r2SCAN predicts that the (100) face of tetragonal Ga2WHf2 (space group P4/mbm) (10.3 Å film) has a DOS within ~0.2 eV of EF of 0.823 states/eV per atom.
HSE12s+SOC predicts that a two-dimensional crystal of monoclinic MoTaSe4 (space group Cm) (2 layers) (remark: doubtful: this k-mesh is coarse for a metal) has an electron affinity χ of 5.40 eV.
OFR2 predicts that a Na substitutional on Ca (Na_Ca) in orthorhombic AuCaSr2 (space group Cmcm) (1 in 6) has a substitution energy of 0.38 eV.
r²SCAN+D3(BJ) gives the neutral H interstitial (H_i) in trigonal SnTiHf2S8 (space group P3m1) (36-atom cell) a largest displacement of a host atom of 0.239 Å.